{"formula": "As dangling bond (backed by one As, one Ga and one In) with added Cl near the interface of Al2O3 on As-terminated In0.5Ga0.5As(001)", "case": "in the In0.5Ga0.5As, 0.9 Å away from interface 1 with Al2O3, top (001) face, arsenic termination", "xc": "HISS", "remark": "one site in one model; a lower structure may be missing; the passivant doesn't stay bonded at the defect; the defect moves or rebonds away from this site; the same calculation in HSE06 missed its lab check", "transition level above valence band of In0.5Ga0.5As (-1/-2) [eV]": 0.58}